Computed values

compound; case; functional; remark; relative energy (wurtzite phase = 0) [meV per formula unit]
layered hexagonal AlN co-doped with 4.17 cat% Sr and 4.17 cat% Sn, held flat; stress-free, one quasi-random Al44Sr2Sn2N48 cell; LDA; not checked against measurements; 229.0
zinc blende Al0.67Sc0.33N with Ga on 25% of the cation sites; stress-free, one quasi-random Al20Sc16Ga12N48 cell; LDA; not checked against measurements; 82.2
Lu-substituted Al0.83Sc0.17N in the zinc blende structure, with a Lu cation site fraction of 12.5%; stress-free, one quasi-random Al34Sc8Lu6N48 cell; r²SCAN+rVV10; not checked against measurements; 102.2
zinc blende AlN with La on 8.33% of the cation sites; stress-free, one quasi-random Al44La4N48 cell; r2SCAN; not checked against measurements; 95.3